DFT results

crystal, space group, system, method, remark, me* [m₀]
Ge6SSe4Te, Cm, -, vdW-DF-cx, doubtful: the gap is so narrow that the bands may be inverted, 0.26
wurtz-kesterite Cu2ZnSiS4, -, uniaxially strained by -1.5% along [100], r2SCAN, -, 0.25
C4Cl3CoO4Ge, R3, at p = 1 GPa, optB88-vdW, -, 2.59
rhombohedral BiAlO3, R3c, -, PBEsol, -, 0.40